Simulation summary

| crystal | space group | system | functional | remark | isotropic ³¹P hyperfine coupling constant [MHz] | anisotropic part of the ³¹P hyperfine tensor, (A∥ − a_iso)/2 [MHz] |
|---|---|---|---|---|---|---|
| zinc-blende gallium(III) phosphide | F-43m, No. 216 | tellurium substituting for phosphorus paired with the phosphorus vacancy, charge +1, spin 1/2, about C1 symmetry, nucleus: P with 4 Ga at 2.33 to 2.37 Å, 2.37 Å from the atom with the most spin | PBEsol on HSE06 geometries | this charge is never the stable one; the isotropic part lacks core polarization; in a test radical the isotropic part was over 25% off the all-electron value | 93.1 | 17.2 |
| zinc-blende indium(III) phosphide | F-43m, No. 216 | gold substituting for indium, charge +1, spin 3/2, about Td symmetry, nucleus: P with 4 In at 2.56 Å, 10.54 Å from the atom with the most spin, mean of 12 alike | DD-PBE0 on HSE06 geometries | the ground state is unsure; the isotropic part lacks core polarization | 2.13 | 0.93 |
| zircon-type ZrSiO4 | - | phosphorus substituting for silicon paired with phosphorus substituting for silicon, charge +1, spin 1/2, about Cs symmetry, nucleus: P with 4 O at 1.52 to 1.55 Å, part of the defect, 3.7 Å from the atom with the most spin | DFT-HSE06 | this charge is never the stable one; the isotropic part lacks core polarization | 1.50 | 2.66 |
| zircon-type hafnium orthosilicate | - | phosphorus substituting for silicon paired with phosphorus substituting for silicon, charge +1, spin 1/2, about C1 symmetry, nucleus: P with 4 O at 1.54 Å, part of the defect, 3.47 Å from the atom with the most spin | r2SCAN on HSE06 geometries | this charge is never the stable one; the isotropic part lacks core polarization | -0.43 | 0.78 |
| alpha-gallium(III) nitride | - | arsenic substituting for nitrogen paired with phosphorus substituting for nitrogen, charge +1, spin 1/2, about C1 symmetry, nucleus: P with 4 Ga at 2.23 to 2.28 Å, part of the defect, 3.0 Å from the atom with the most spin | r2SCAN on HSE06 geometries | the isotropic part lacks core polarization | 208 | 100 |